Computed values

According to r²SCAN+rVV10, C24H22Br6N4O2Pt in P-1 has a mean Bader basin volume (N) of 14.2 Å³, a mean Bader basin volume (H) of 4.9 Å³, a mean Bader basin volume (Pt) of 16.1 Å³, a mean Bader basin volume (C) of 10.0 Å³, a mean Bader basin volume (O) of 19.2 Å³ and a mean Bader basin volume (Br) of 35.8 Å³.
According to r²SCAN, LaYNi2B2N2 in P4mm has a field gradient Vzz (La) of 1.54 ×10²¹ V/m², a field gradient's asymmetry (La) of 0.00, a quadrupole coupling size (La) of 7.67 MHz, a highest NQR line (La) of 1.64 MHz, a field gradient Vzz (Y) of -3.31 ×10²¹ V/m² and a field gradient's asymmetry (Y) of 0.00.